Within PBEsol, the band of the bend of OH bonded to Si and Sn (one mode per cell) at the reacting site after the step Sn-O-H* + HfCl4 → Sn-O-HfCl3* + HCl (earlier: SnCl4 binds at O-H and loses Cl as HCl, then H2O replaces the grafted group's Cl with OH, releasing HCl (three times)) on OH-terminated α-cristobalite SiO2(101) with 4.9 single Si-OH groups per nm² (1.6 nm² cell) (remark: such values missed their lab check in r2SCAN+rVV10; the product may have lower forms) is found to have a ν̃_harm of 1098 1/cm.